DFT results

Within AM05+SOC, SrLaRu2Ge2 [P4mm] is found to have a density of states N(E) averaged over approximately EF ± 0.2 eV of 0.765 states/eV per atom.